Computed values

PBEsol on HSE06 geometries predicts that a Zn substitutional neighboring Ni in an interstitial position (Zn$_{\mathrm{Si}}$–Ni$_{\mathrm{i}}$) in Si (silicon) (charge 0, spin 1, about C3v symmetry, nucleus: Zn with 4 Si at 2.26 to 2.52 Å and 1 Ni at 2.30 Å, part of the defect, 2.3 Å from the atom with the most spin) (remark: the ground state is unsure) has a zinc-67 nuclear quadrupole coupling constant (NQCC) of -44.5 MHz and a Voronoi atomic spin population ρ of 0.161 electrons. ωB97M-V/SMD//B3LYP-D4 gives Ge-Si bond oxidation by H$_{2}$O$_{2}$ + F⁻ (aqueous, SiGe cluster model Ge(SiH$_{3}$)$_{2}$(OH)-SiH$_{3}$) (nonconcerted oxidation, 3 additional explicit H₂O, 1 M preformed etchant complex) (remark: this method missed its lab check) a Gibbs energy of the fourth intermediate relative to the separated reactants (with the bond broken and nothing in its place, 25 °C) of 31.2 kJ/mol, a Gibbs energy of the fifth transition state relative to the separated reactants (Ge-O forms, O-O breaks and 3 H transfers, 25 °C) of 69.5 kJ/mol and a ΔG of the product complex vs. separated reactants (25 °C) of -424.2 kJ/mol. PBEsol on rescaled r2SCAN geometries gives a free-standing (11-20) nanofilm (thickness 0.82 nm) of Cu$_{2}$Al$_{3}$ in P-3m1, trigonal (number of atomic layers: 4, T: 300 K, transport axis: [0001]) (remark: not checked against measurements) a ballistic electrical conductance per unit width with a rigid -0.2 eV shift of the Fermi level of 5.83 G₀/nm, a ballistic electrical conductance per unit width with a rigid -0.1 eV shift of the Fermi level of 5.16 G₀/nm, a ballistic electrical conductance per unit width with a rigid +0.1 eV shift of the Fermi level of 6.38 G₀/nm and a ballistic electrical conductance per unit width with a rigid +0.2 eV shift of the Fermi level of 6.13 G₀/nm. DFT (PBEsol) predicts that the band of the Hf-N stretch of N bonded to two C and Hf (one mode per cell) at the reacting site before the step N-Hf(NH2)(NEtMe)2* + NH3 → N-Hf(NH2)2(NEtMe)* + HNEtMe (earlier: Hf(NEtMe)4 binds at N-H and loses NEtMe as HNEtMe, then NH3 replaces the grafted group's NEtMe with NH2, releasing HNEtMe) on β-Si3N4(0001) with 6.0 NH2 and 6.0 NH per nm² (1.5 nm² cell) (remark: not checked against measurements; less sure, as it couples to atoms that were held) has an absolute IR intensity A per cell (E-field perpendicular to the surface) of 0.1 km/mol. rev-vdW-DF2 predicts that the AlI$_{3}$* → AlI$_{2}$* + I* step on an Al$_{3}$Sc(111) slab with Al/Sc termination and 2.5 Me-amd per nm² already adsorbed (2.03 nm² cell, Me-amd: N,N'-dimethylacetamidinate) (remark: this method missed its lab check on clean surfaces' barriers) has a TS energy vs. gas-phase reactant of -1.88 eV. RPBE predicts that ZnO (zinc oxide) in P6$_{3}$mc, hexagonal (wurtzite-type, uniaxial deformation normal to (10-10) without Poisson relaxation) has a true stress σ at a tensile strain of 14.2% of 17.8 GPa, a true stress σ at a tensile strain of 14.6% of 17.7 GPa and a true stress σ at a tensile strain of 15% of 17.1 GPa. r2SCAN + T-matrix and Boltzmann transport gives Ca on Ga's site in ZnInGaO4 in R3m (ordered model, charge -1, no free-carrier scattering, 1e20 defects/cm³) (remark: this method missed its lab check on dopants that give free carriers; the defect's scattering is probably a little low; the real, disordered material conducts heat much less well) an average phonon-defect scattering rate at 1.5 THz due to force-constant changes only of 0.97 ns⁻¹ and an average phonon-defect scattering rate at 2 THz due to force-constant changes only of 7.4 ns⁻¹. HSE06 hybrid DFT predicts that Ti at the Hf position neighboring a vacant Si site (TiHf–VSi) in HfSiO$_{4}$ (hafnium silicate) in I4$_{1}$/amd, tetragonal (charge -3, spin 1/2, about Cs symmetry, nucleus: Hf with 8 O at 1.92 to 2.36 Å, 4.5 Å from the atom with the most spin) (remark: the isotropic part lacks core polarization) has a ¹⁷⁷Hf A-tensor eigenvalue of smallest magnitude of 4.13 MHz, an intermediate-magnitude principal value of the ¹⁷⁷Hf hyperfine tensor of 4.21 MHz and a ¹⁷⁷Hf principal hyperfine coupling constant (largest in magnitude) of 5.83 MHz. r2SCAN meta-GGA gives an O atom (bonded to 2 In and 1 Ga; 2.69 Å from the defect) at an O vacancy holding one H (charge -1; as H on metal; the missing O was bonded to 2 In and 1 Ga; nearest metals Ga at 1.9 Å, In at 2.3 Å, In at 2.5 Å, In at 3.6 Å and Ga at 3.7 Å) in amorphous oxide of In and Ga in the atomic ratio 1:1 (remark: not checked against measurements; a learned potential made the glass; it may ionize in a larger cell; metals trap two of the electrons, and in HSE06 such forms are almost never as stable as charge +1; without the cell's charged background, about 0.2 eV higher per unit of positive charge; with the core hole its sign may differ) a ΔE$_{B}$(O 1s, initial state) with respect to the pristine-film O average of 0.00 eV and an initial-state O 1s core-level binding energy shift relative to the same atom in the defect-free structure of 0.18 eV. RPBE predicts that an ordered alloy formed by replacing 1 out of every 16 Mo atoms with Ta in Mo (molybdenum) in Im-3m, cubic (neutral Mo$_{15}$Ta supercell, space group Pm-3m, uniaxial tension along [100], transverse stresses relaxed) (remark: not checked against measurements; earlier instabilities weren't tested; too small to tell from the k-mesh's error) has a change in ideal tensile strength relative to the pure host of -1.2 %. r2SCAN+rVV10//rev-vdW-DF2 predicts that the reaction Co(tmeda)Cl2* → Co(tmeda)Cl* + Cl* on Si-terminated CoSi2(111) precovered with 5.4 CH3 per nm² (1.49 nm² cell, tmeda: tetramethylethylenediamine) (remark: the same calculation in rev-vdW-DF2 missed its lab check on clean surfaces' barriers; the surface itself rearranges; the barrier may be too low, as DFT didn't follow the whole path) has a forward activation barrier from the adsorbed reactant of 0.05 eV. HSE06 on r2SCAN geometries gives a Zn atom (bonded to 4 O; 3.32 Å from the defect) at an O vacancy (charge 0; the missing O was bonded to 2 In and 2 Zn; nearest metals In at 1.6 Å, In at 1.9 Å, Zn at 2.3 Å, Zn at 2.7 Å and Zn at 2.9 Å) in amorphous In-Ga-Zn oxide (In:Ga:Zn = 5:1:6) (remark: such values missed their lab check; a learned potential made the glass) a zinc-67 quadrupolar coupling C_Q of -19.6 MHz. DFT (PBEsol) predicts that the band of the Si-O stretch of OH bonded to La and Si (mixed with the Si-O stretch of OH bonded to Si; one mode per cell) at the reacting site before the step La-O-H* + HfCl4 → La-O-HfCl3* + HCl (earlier: LaCp3 binds at O-H and loses Cp as CpH, then H2O replaces the grafted group's Cp with OH, releasing CpH (twice)) on OH-terminated α-cristobalite SiO$_{2}$(101) with 4.9 single Si-OH groups per nm² (1.6 nm² supercell) (remark: other bonds also changed, which the equation doesn't show) has a mean bond length ⟨r⟩ of the stretching bonds of 1.653 Å. rev-vdW-DF2 gives N$_{2}$ on the clean Ti-terminated TiN(111) surface (molecular adsorption, coverage 1.08 nm⁻²) (remark: the program warned about an electronic state) a shortest bond length between an N atom of the adsorbate and an Ti atom of the surface of 2.03 Å. r2SCAN meta-GGA predicts that an In atom (bonded to 5 O; 3.22 Å from the defect) at interstitial H (charge +1; as a hydroxyl; nearest metals Ga at 2.4 Å, In at 2.6 Å, Ga at 2.7 Å, In at 2.7 Å and Ga at 2.8 Å) in amorphous oxide of In and Ga in the atomic ratio 2:1 (remark: not checked against measurements; a learned potential made the glass; without the cell's charged background, about 0.2 eV higher per unit of positive charge; with the core hole its sign may differ) has a ΔE$_{B}$(In 1s, initial state) with respect to the pristine-film In average of 0.29 eV and an initial-state In 1s core-level binding energy shift relative to the same atom in the defect-free structure of 0.06 eV. PBEsol on r2SCAN geometries gives the recoil ejection of Si from the surface of bare NiSi(010), in the setting Pnma, whose b is the shortest axis (kick 25° from the outward normal at a random open azimuth to the Si atom, which has 4 Si-Ni and 1 Si-Si bonds to the surface and lies 0.01 Å below the highest atom, 1.13 nm² cell at 0 K) (remark: not checked against measurements) a rigid dissociation energy for loss of neutral Si (no atoms relaxed) of 6.63 eV. DD-r2SCAN predicts that vanadium at the Ti position in rutile titanium dioxide in P4$_{2}$/mnm, tetragonal (total magnetic moment 0 μB for q = +1 and 1 μB for q = 0) (remark: depends on the cell's size; the host also self-traps holes; such barriers missed their lab check, and real ones can be far lower) has a height of the crossing point above the initial-state minimum in the configuration coordinate diagram, hole capture at q = 0 of 0.16 eV and a Marcus barrier for valence-band hole capture by the 0 charge state of 0.05 eV. RPBE//rev-vdW-DF2 predicts that the reaction RhO(CH2CHCH2)* → Rh(CH2CHCH2)* + O* on Rh(100) has a forward activation barrier from the adsorbed reactant of 0.03 eV. r2SCAN+rVV10 gives the reaction GeH4(g) + H* → GeH3* + H2(g) (exchange with a surface group; the molecule's H atom bonds to the surface group's H atom, and the rest of the molecule stays on the surface) at a surface Ga atom on H-covered GaN(0001) (H on three top atoms in four, 1.05 nm² cell) a zero-point energy correction to the transition-state energy relative to the separated reactants of -0.04 eV. optB88-vdW//rev-vdW-DF2 predicts that the forward step Co(Me-amd)* + O* → Co* + CH$_{3}$NC(CH$_{3}$)(O)NCH$_{3}$* over Co(0001) (Me-amd: N,N'-dimethylacetamidinate) (remark: this method puts whole depositions too far uphill) has a reaction energy with each species adsorbed separately of 1.36 eV. HSE06 hybrid DFT predicts that Os at the Ti position (OsTi) in tetragonal strontium titanate (charge +2, spin 1, about C1 symmetry, nucleus: Os with 6 O at 1.87 to 1.96 Å, part of the defect and with the most spin) (remark: transition-metal guests' couplings missed their lab check; some of the distortion may be the host's own; the orbital term is left out, and may be large; the isotropic part lacks core polarization; in a test radical the isotropic part was over 25% off the all-electron value) has an axial part b of the ¹⁸⁹Os hyperfine interaction (A∥ = a$_{iso}$ + 2b) of 38.0 MHz. r2SCAN+rVV10 predicts that the band of the antisymmetric C-H stretch of CH3 bonded to N (the lower in wavenumber of 2 such; 6 modes per cell) at the reacting site after the step C-H* + Hf(NMe2)4 → C-Hf(NMe2)3* + HNMe2 on diamond (111) face with all top-layer carbon atoms singly terminated by hydrogen (0.9 nm² supercell) (remark: not checked against measurements; the product may have lower forms) has an absolute IR intensity A per cell (E-field perpendicular to the surface) of 160 km/mol. harmonic transition-state theory on r2SCAN+rVV10//rev-vdW-DF2 predicts that the reaction SiH4* → SiH3* + H* on Si-terminated NbSi2(10-12) precovered with 6.5 Br per nm² (1.53 nm² cell) (remark: the same calculation in rev-vdW-DF2 missed its lab check on clean surfaces' barriers; the surface itself rearranges) has a log10 of the rate constant of the forward reaction in s⁻¹ at 200 °C of 3.6, a log10 of the rate constant of the forward reaction in s⁻¹ at 300 °C of 4.8, a log10 of the rate constant of the forward reaction in s⁻¹ at 400 °C of 5.6, a log10 of the reverse rate coefficient in s⁻¹ per surface site at 300 °C, for unit coverages of the reacting species of 4.8 and a log₁₀ of the reaction probability per gas-surface collision at 300 °C, without blocking by the layer of -7.5. HSE06-D3(BJ)//r2SCAN+rVV10 with a ωB97M-V cluster correction predicts that the etch step (*C)3Si• + CF4(g) → (*C)3SiF + CF3(g) (the dangling bond taking F from CF4) on 4H-SiC(0001), with one H on each top Si atom (0.98 nm² cell) (remark: not checked against measurements; on the hexagonally stacked one of this polytype's two terraces) has an E$_{ads}$ of the reactant (negative if bound) of -0.11 eV, a ΔE (separated reactants → separated products) of -1.16 eV, a ΔE (separated reactants → adsorbed products) of -1.31 eV and an E$_{des}$ of the gaseous product of 0.16 eV. PBEsol ΔSCF on r2SCAN+rVV10 geometries gives a Cl atom (bonded to Al; accepting an H bond from O; one of 3 alike) of intact adsorbed AlCl3 on AlN(0001), with OH on three in four of the top Al atoms and H2O on the rest (coverage 1.00 per nm²) (remark: its lab check passed, but had no case like this; the slab has an unscreened polarization field; the surface is metastable, as it has a lower form; the slab's own field lowers the top's lines by roughly 0.55 eV against the substrate's; a bond of the surface opens) a binding energy E$_{b}$ of the chlorine 2p3/2 level with respect to the vacuum level of the surface without adsorbates (calibrated to one measured line) of 202.70 eV. r2SCAN meta-GGA gives Ti at the Hf position neighboring H in an interstitial position (Ti$_{\mathrm{Hf}}$–H$_{\mathrm{i}}$) in monoclinic hafnium oxide in P2$_{1}$/c, monoclinic (charge 0, C1 symmetry, local vibrational mode: the 2nd highest of 3, a bend or wag of H across its bond to O) a fractional contribution of the defect's hydrogen atom to the kinetic energy of the mode of 0.90 and a modal KE fraction (O neighbour, 0.98 Å from defect H) of 0.04. ωB97M-V/SMD//B3LYP-D4 with 12 explicit outer waters predicts that [B(C$_{2}$H$_{4}$NO$_{2}$)(C$_{2}$H$_{5}$NO$_{2}$)(OH)$_{2}$] dissolved in water (tetrahedral, singlet, ligand bound by 1 amine N and 1 carboxyl O, protonated at amine N; ligand, in any protonation state: glycinate) has a combined IAO charge of all outer-sphere H2O molecules of -0.07 e. ωB97M-V with measured sublimation enthalpies gives the reaction Cu(acac)2(g) + HCHO(g) → Cu(s) + 2 CH3CCH(g) + 2 CH2CO(g) + CO(g) + 2 H2O(g) (acac: acetylacetonate) (remark: this method missed its lab check) a heat of reaction at 298 K (ΔH) of 5.11 eV. r2SCAN-D4/SMD//B3LYP-D4 predicts that the water-mediated scission of the Si–O bond in the silicon model cluster SiH(SiH$_{3}$)$_{2}$–OH in the aqueous phase (neat H₂O, associative path, 3 added explicit H₂O) (remark: this method missed its lab check; the change with temperature is unreliable) has a log10 of the per-bond transition state theory rate in s⁻¹ at 80 °C in pure H2O of -0.6 and a log10 of the per-bond transition state theory rate in s⁻¹ at 160 °C in pure H2O of 0.2. r2SCAN + defect scattering theory predicts that O in an interstitial position neighboring a vacant Al site (O$_{\mathrm{i}}$–Va$_{\mathrm{Al}}$) in Al$_{2}$Lu in Fd-3m, cubic (remark: not checked against measurements) has a residual resistivity increase per at.% of defects, dilute limit of 36.5 μΩ cm per at.%. TASK on r2SCAN+rVV10 geometries predicts that a shorted capacitor of tetragonal (P4mm) BaTiO3 (001) between Ru(0001) electrodes (11 cation planes thick, ending in BaO, hcp Ru strained to fit the film, single domain) (remark: not checked against measurements; an interface reacted) has an E$_{z}$ in the film (+z along the out-of-plane polarization) of 0.6 MV/cm. rev-vdW-DF2 predicts that the Si$_{3}$H$_{8}$* → SiH$_{3}$SiHSiH$_{3}$* + H* step on Si-terminated Mo$_{3}$Si(110) at a N(CH$_{3}$)$_{2}$ precoverage of 3.7 nm⁻² (1.35 nm² surface supercell) (remark: not checked against measurements; the layer rearranges into a higher form than its reference, and a lower one may exist; an adsorbate has partly split; the search may have missed a lower arrangement of the layer) has a reaction energy with each species adsorbed separately of -0.50 eV.